Calculated properties

With optB88-vdW on rev-vdW-DF2 geometries, we obtain for an ordered monolayer of the silanetriol C10H7F17O3Si (O-H* + R-Si(OH)3 → O-Si(OH)2R* + H2O, R = 1H,1H,2H,2H-perfluorodecyl) on hydroxylated rutile SnO2(110), with 4.7 terminal OH and 4.7 bridging OH per nm² (remark: not checked against measurements; sensitive to the slab's thickness; the silanes aren't cross-linked; a small difference, which magnifies errors) a grafting energy per additional molecule between grafting densities of 2.33 and 3.11 nm⁻² (negative = favourable) of -2.0 eV.
Calculations on an ordered monolayer of the carboxylic acid C19H38O2 (R-COOH → RCOO* + ½ H2, R = octadecyl) on bare Pt(111) substrate with r2SCAN+rVV10 on rev-vdW-DF2 geometries (remark: not checked against measurements; a small difference, which magnifies errors) yield a grafting energy per additional molecule between grafting densities of 3.75 and 4.28 nm⁻² (negative = favourable) of -2.5 eV and a grafting energy per additional molecule between grafting densities of 4.28 and 5.00 nm⁻² (negative = favourable) of -1.4 eV.